Calculated properties

At the DFT (r2SCAN) level, Fe2Si3 (P-4c2) shows a calculated band gap of 0.26 eV.

When SnSe2 (P-3m1) is measured, the formation enthalpy is -121.34 kJ/mol. According to r2SCANh, tin(IV) selenide (I-42d) has a formation enthalpy of -0.40 eV/atom.

At the DFT (r2SCAN) level, Ti6C5 (C2/m) shows a bulk modulus B of 215 GPa.

At the DFT (r2SCAN) level, Ti7O8N3 (C2/m) shows a mean atomic volume of 10.7 A^3/atom.

According to hybrid DFT (HSE06), Sr2LaAlO5 (P21/c) has a calculated smallest valence-to-conduction band separation at the same k-point of 5.76 eV, a calculated density of 5.28 g/cm3 and an E_hull (compound itself excluded from the hull) of 14 meV/atom.

At the Boltzmann equation in PET-MAD, on a structure that the potential relaxed and DFT didn't level, lanthanum bismuthide (Fm-3m) (temperature: 300, grain: 50) shows an average lattice thermal conductivity at 300 K from the Boltzmann transport equation with a machine-learned potential of 7.66 W/mK, a lattice thermal conductivity along the most conductive direction at 300 K from the Boltzmann transport equation with a machine-learned potential of 7.66 W/mK, a smallest eigenvalue of κ_lat (ML potential, phonon BTE, T = 300 K) of 7.66 W/mK, a max/min LTC anisotropy at 300 K (MLIP-BTE) of 1.00, a Tr(κ_L)/3 of the isotope-pure crystal at 300 K from the phonon Boltzmann equation with an ML interatomic potential of 7.66 W/mK and an average phonon linewidth as a percentage of frequency at 300 K from a BTE calculation with a machine learning potential (MLP) of 1.44 %.

According to Boltzmann equation in the hybrid HSE06, BaB2C8 (Cm) (temperature: 300) has a HSE06-BTE ⟨κ_l⟩ at 300 K of 61.30 W/mK, a phonon ⟨Γ/ω⟩ at 300 K (HSE06, BTE) of 0.89 % and a wave-like tunneling fraction of κ_L at 300 K from the Boltzmann transport equation with HSE06 of 1.18 %.

According to r2SCAN+U, sodium nickelate (Pmmn) has a net spin moment of 0.00 Bohr magnetons per atom.

At the r2SCAN, from the Fermi surface level, ScB3 (P6/mmm) shows a ⟨ω_p⟩ of 3.27 eV.

At the r2SCAN+rVV10 with independent particles and HSE06's gap, where absorption reaches 1 per μm level, LiCu4B9C12N9I5 (P1) (gap: HSE06, wavelength: 589, thickness: 500) shows a photon energy at α = 1 × 10⁴ cm⁻¹ of 0.93 eV.

According to RPBE against the same mixture relaxed again, Li3SnGe2 (Cmcm) (compare: mixture) has a RPBE reaction energy for formation from the competing phases of 61 meV/atom.

As measured, Hf2TlC (M2AX (211 MAX phase), P63/mmc) has a density of 13.65 g/cm³ (theoretical density from lattice parameters). According to DFT (r2SCAN), Hf2TlC (R-3m) has a calculated density of 13.43 g/cm3, an energy of cohesion of 6.31 eV/atom and a density of states at the Fermi level of 0.238 per eV per atom.

According to DFT (r2SCAN), NiBe7 (Fm-3m) has a bulk modulus B of 142 GPa.

According to r2SCAN with the coupling to phonons, TiNbAl2 (P4/mmm) (spin-orbit: if heavy) has a Sommerfeld coefficient γ (r2SCAN, SOC-corrected where applicable) of 7.54 mJ/(mol K²).

According to r2SCANh, Ge3Si (R-3) has a formation enthalpy of 0.20 eV/atom.

At the r2SCAN+U level, Fe4O3F5 (Cmcm) shows a formation enthalpy of -2.19 eV/atom.

According to G0W0 from r2SCAN (with r2SCAN's spin-orbit coupling added), TlBa2NbO6 (Fm-3m) has a minimum vertical band gap from one-shot GW with spin-orbit coupling of 4.30 eV and a calculated E_g,dir − E_g (G0W0+SOC) of 0.23 eV.

According to Boltzmann equation in r2SCAN+rVV10, TlNdTe2 (R-3m) (temperature: 300) has an average κ_L at 300 K (BTE, r2SCAN) of 1.27 W/mK, a κ_lat along the lowest-conductivity axis (T = 300 K, BTE, r²SCAN) of 1.15 W/mK, a ratio of largest to smallest principal lattice thermal conductivity at 300 K from the phonon Boltzmann equation at the r²SCAN level of 1.15, a mean phonon Γ/ω (r2SCAN+vdW, 300 K) of 3.4 % and a wave-like tunneling fraction of the lattice thermal conductivity at 300 K from the Boltzmann transport equation with r2SCAN of 5.66 %.

At the hybrid DFT (HSE06) level, NaNiF5 (P212121) shows a calculated smallest valence-to-conduction band separation at the same k-point of 3.42 eV.

At the DFT (r2SCAN) level, BaSn2(OH)6 (R-3) shows a mean atomic volume of 14.0 A^3/atom.

At the DFT (r2SCAN) level, Cs2K5GaAs2 (C2/m) shows a formation enthalpy of -0.35 eV/atom.

According to DFT (r2SCAN), a (211)-oriented TiFeCo2 surface (Fm-3m) has an E_vac − E_F of 3.91 eV.

At the Boltzmann equation in r2SCAN, with Mg's mass set to 65.4 level, ordered Mg0.25Zn0.75O (P-43m) (temperature: 300, mass of: Mg, mass: 65.4) shows an orientation-averaged phonon thermal conductivity at 300 K from the Boltzmann transport equation using r²SCAN and a modified mass for one element of 47.69 W/mK, a largest eigenvalue of κ_lat (r2SCAN, phonon BTE, T = 300 K, one element's mass altered) of 47.69 W/mK, a κ_lat along the lowest-conductivity axis (T = 300 K, BTE, r²SCAN, mass of one atomic species changed) of 47.69 W/mK, a lattice thermal conductivity anisotropy κ_max/κ_min at 300 K with one element's mass changed (BTE, r2SCAN) of 1.00, a direction-averaged κ_L at 300 K without isotope scattering (r2SCAN phonon BTE, modified atomic mass for one element) of 53.10 W/mK and a mean relative phonon linewidth at 300 K (BTE, r2SCAN, one element's mass changed) of 0.70 %.

At the DFT (r2SCAN) level, YIn6HfO12 (R-3) shows a bulk modulus B of 159 GPa.